HSE06 gives the (010) monoclinic double perovskite Sr2ScNbO6 surface (d_slab = 11.4 Å) a valence band maximum below the vacuum level of 6.75 eV.

PBEsol gives a Sn dopant on a Si site (SnSi) in Ti8Si2C3N3 in P-3m1 (25% Sn-doped) a density of states within about 0.4 eV of the Fermi energy of 0.326 states/eV per atom.

HLE16 gives TeP2O6Cl2 in P-3 a mh* (harmonic average over directions) of 3.069 m_0.

HISS gives the (100) Pt5Al surface in C2/m (d_slab = 5.7 Å) a calculated energy band gap of 0.00 eV.

r2SCAN predicts that a neutral Ge-on-Si antisite (GeSi) (site 3 of 6) in Si6GeSn5 in Cm (36-atom supercell) has a mean outward relaxation of the nearest neighbours around the defect of 0.037 Å and a maximum atomic displacement in the host lattice of 0.054 Å.

vdW-DF-cx predicts that a Sn dopant on a vanadium site (Sn_{V}) (site 6 of 6) in MgV2O4 in P3m1 (site fraction 1/12) (remark: doubtful: it includes the strain energy of another functional's geometry) has an energy of substitution of 2.19 eV.

DSH predicts that TiSiC2 in P-4m2 has a calculated max. energy gap near EF of 1.657 eV and a calculated ε(lowest unoccupied) − ε(highest occupied) of 1.657 eV.

LDA gives Mg2Au in Pnma a density of states within about 0.4 eV of the Fermi energy of 0.333 states/eV per atom.

PBEsol gives the (11-20) surface of Au3In4Bi3 in P3m1 (4.4 Å film) a calculated energy band gap of 0.00 eV.

HSE06 predicts that the (100) Cu2CdSiS4 surface in I-42m (d_slab = 10.8 Å) has an electron affinity (EA) of 4.73 eV.

PBEsol gives the (100) Mg4RhCu surface in I422 (d_slab = 6.3 Å) a density of states within about 0.2 eV of the Fermi energy of 0.427 states/eV per atom.

HISS predicts that the (11-20) RaGaAs surface in P3m1 (d_slab = 8.7 Å) has a valence band maximum below the vacuum level of 3.30 eV.

r2SCAN predicts that the neutral Cl self-interstitial (Cl_{i}) in MnNiCl6 in P-31m (24-atom supercell) has a calculated max. energy gap near EF of 0.932 eV and a calculated ε(lowest unoccupied) − ε(highest occupied) of 0.932 eV.

MACE-MPA-0 (machine-learned potential) predicts that Ti4NiAl7 in Immm has a lowest zone-centre optic mode frequency (negative when imaginary) of 102.4 cm^-1.

HSE06 predicts that Fe6Pd3PtNi4 in P1 (remark: doubtful: it includes the strain energy of another functional's geometry) has a ΔHf of -0.20 eV/atom.

vdW-DF-C09 gives the (001) surface of BaCuSn2 in Cmcm (9.2 Å film) a density of states within about 0.2 eV of the Fermi energy of 0.556 states/eV per atom.

HSE06 gives a neutral Zn-on-Ga antisite (ZnGa) (site 1 of 3) in Ca2Cu3ZnGa4 in P-4m2 (vs. pure elements, 30 atoms/cell) (remark: doubtful: it includes the strain energy of another functional's geometry) an E_f of 0.33 eV.

r²SCAN+SOC predicts that neutral interstitial Ar (Ar_{i}) in Hf6PdGa2 in P-62m (vs. pure elements, 27 atoms/cell) (remark: doubtful: it includes the strain energy of another functional's geometry) has an E_f of 6.66 eV.

HISS gives a (001) slab of cesium tetrahydridoborate (CsBH4) (approximately 14 Å thick, indexed in the ordered unit cell, with F on the outermost H sites) an electron affinity (EA) of 1.09 eV.

HSE06 gives the (110) Co5Ga4Al surface in P4/mmm (d_slab = 4.0 Å) a density of states within about 0.2 eV of the Fermi energy of 0.234 states/eV per atom, a spin polarization near EF of 19.72 % and a maximum site-projected spin moment of 1.753 μ_B.

r²SCAN+rVV10 gives LaCoGe2 in Cmcm a calculated energy band gap of 0.00 eV.

HSE06 predicts that a neutral Al-on-Cu antisite (AlCu) (10-fold site) in Y3Cu9Al2 in C2/m (28-atom supercell) has a density of states within about 0.4 eV of the Fermi energy of 0.403 states/eV per atom.

HSE06 gives the (100) YbFe4Ge2 surface in P4_2/mnm (d_slab = 7.1 Å) (remark: doubtful: it includes the strain energy of another functional's geometry) a specific surface energy of 1.39 J m⁻².

LDA gives neutral interstitial H (H_{i}) in alpha-manganic oxide in Ia-3 (40-atom supercell, O-rich conditions) an E_f of 1.51 eV.

BLYP predicts that an Ag dopant on an Ir site (AgIr) (site 1 of 2) in RuIr2Co in I-4m2 (site fraction 1/16) (remark: doubtful) has a maximum site-projected spin moment of 0.069 μ_B.

PBEsol+D3(BJ) gives a (100) slab of rubidium hyperoxide (RbO2) (thickness ~10 Å, Ba replacing the outermost Rb atoms) a density of states within about 0.2 eV of the Fermi energy of 1.778 states/eV per atom.

rVV10 predicts that MnCl2Br2 in P-1 has a maximum site-projected spin moment of 2.716 μ_B.

r²SCAN+rVV10 predicts that As substituting for C in a sheet of CoC4N2H4Cl2 (1 in 8) (remark: doubtful) has an electron affinity (EA) of 4.89 eV.

PBEsol gives a neutral vacant Pd site (VPd) (next to 12 Pd) in FePd7 in Fm-3m (32-atom supercell, Fe-rich conditions) an E_f of 1.56 eV.

r2SCAN gives a (10-11) slab of nickel (Ni) in R-3m (d_slab = 10.5 Å) a density of states within about 0.2 eV of the Fermi energy of 1.068 states/eV per atom, a spin polarization near EF of -73.16 % and a maximum site-projected spin moment of 0.915 μ_B.

HSEsol gives the (100) surface of Nb2Ni in I4/mcm (9.2 Å film) a calculated energy band gap of 0.00 eV.

r2SCAN gives the (11-20) Hf2TiNbN4 surface in R3m (d_slab = 6.2 Å) a density of states within about 0.2 eV of the Fermi energy of 0.396 states/eV per atom.